{"compound": "non-crystalline InGaZnO4 formed by cooling at 270 kelvin per picosecond", "system": "Ga atom (bonded to 4 O at 1.84 to 1.87 Å) (the higher in coupling of 2 such), undefected host, quenched structure no. 2", "method": "r²SCAN", "remark": "such values missed their lab check; a learned potential made the glass", "gallium-71 quadrupolar coupling C_Q [MHz]": 8.3, "quadrupolar asymmetry parameter η_Q": 0.43}